DFT results

RPBE predicts that Si-site Cl at the (011) twin boundary in NiSi (MnP structure type) (one solute atom per 0.66 nm²) (remark: not checked against measurements) has an E_seg,min (from a substitutional site in bulk NiSi, negative if bound) of -0.32 eV.